| formula | symmetry | system | functional | result |
|---|---|---|---|---|
| TiSnPtTe6 | Cm | -3.6% biaxial strain in the (010) plane, other dimensions held | r2SCAN+rVV10 | density of states within about 0.2 eV of the Fermi level 0.183 states/eV per atom; energy relative to the unstrained cell 18.55 meV/atom; mean in-plane stress, positive in tension -3.049 GPa |
| Mo<sub>2</sub>IrCo<sub>5</sub> | No. 38 | sheared by +2.25% between the [010] and [100] axes | PBEsol | density of states within about 0.2 eV of the Fermi level 0.844 states/eV per atom; spin polarisation near the Fermi level 4.46 %; largest spin moment on one atom 0.550 μB; energy relative to the unstrained cell 2.431 meV/atom; shear stress 2.938 GPa |
| V<sub>5</sub>Se<sub>4</sub> | No. 87 | at 4 GPa | PBEsol | density of states within about 0.2 eV of the Fermi level 0.670 states/eV per atom |
| Ni2Fe | P2/m | +3.6% shear strain between [010] and [001] | optPBE-vdW | density of states within about 0.2 eV of the Fermi level 0.914 states/eV per atom; spin polarisation near the Fermi level -62.42 %; largest spin moment on one atom 2.571 μB |
| Ga4NP2Sb | Pmm2 | - | PBEsol | density of states within about 0.2 eV of the Fermi level 0.178 states/eV per atom |
| Ca<sub>2</sub>CoOsO<sub>6</sub> | No. 87 | - | AM05 | density of states within about 0.2 eV of the Fermi level 0.806 states/eV per atom; spin polarisation near the Fermi level -12.69 %; largest spin moment on one atom 2.392 μB |
| MgVN2 | P63/mmc | on the lattice of MgMoN2 | r2SCAN | density of states within about 0.2 eV of the Fermi level 0.167 states/eV per atom; spin polarisation near the Fermi level -72.45 %; largest spin moment on one atom 0.983 μB |
| HfZrCo<sub>2</sub>Cu<sub>2</sub>Zn<sub>2</sub> | No. 115 | - | TM | density of states within about 0.2 eV of the Fermi level 0.641 states/eV per atom; spin polarisation near the Fermi level 2.10 %; largest spin moment on one atom 1.117 μB |
| theta-Al<sub>2</sub>Cu | No. 140 | +2.4% equibiaxial strain in (100) | WC | density of states within about 0.2 eV of the Fermi level 0.345 states/eV per atom |
| B2 AuY | - | - | PBEsol | density of states within about 0.2 eV of the Fermi level 0.611 states/eV per atom; mean Fermi velocity 6.054 10⁵ m/s |
| RuCu<sub>2</sub>Al<sub>4</sub> | No. 65 | - | PBEsol | density of states within about 0.2 eV of the Fermi level 0.290 states/eV per atom; shear modulus (Hill average) 81.18 GPa; Young's modulus (Hill average) 204.2 GPa; Poisson's ratio (Hill average) 0.258; longitudinal speed of sound in a polycrystal 6.659 km/s; transverse speed of sound in a polycrystal 3.804 km/s |
| MnCo<sub>3</sub>Pt<sub>2</sub>Ni<sub>2</sub> | No. 115 | - | r2SCAN | density of states within about 0.2 eV of the Fermi level 0.576 states/eV per atom; spin polarisation near the Fermi level -51.57 %; shear modulus (Hill average) 87.05 GPa; Young's modulus (Hill average) 229.1 GPa; elastic constant C11 276.0 GPa; elastic constant C12 167.9 GPa |